Calculated properties

| Formula | Symmetry | Case | Functional | Remark | Result |
|---|---|---|---|---|---|
| cubic MgRuIrGe | F-43m, cubic | - | DFT-HSE06 | doubtful: it includes the strain energy of another functional's geometry | enthalpy of formation -0.5 eV per atom |
| Co2PtNi8 | C2/m | (001) surface, 10.7 Å film | HISS | - | calculated bandgap 0.0 eV |
| cubic Ta3Zn2N | P4132, cubic | - | PET-OMAD-S (machine-learned potential) | - | enthalpy of formation -0.6 eV per atom |
| rhombohedral Ta2PtAl3 | R-3m, rhombohedral | neutral antisite Pt on the Ta sublattice, 24-atom supercell, referenced to the pure elements | DFT-PBEsol | - | E_f 0.6 eV |